Formula	Case	Method	Remark	ΔEa,app (covered − clean), with gas-phase reference states [eV]
reaction RuCp2* → Ru(cyclo[CCHCHCHCH])(Cp)* + H* on Ru(0001) precovered with 1.9 (Cp) per nm²	A = 1.59 nm²	optB88-vdW//rev-vdW-DF2	the same calculation in rev-vdW-DF2 missed its lab check on clean surfaces' barriers; it binds differently on the clean surface	0.14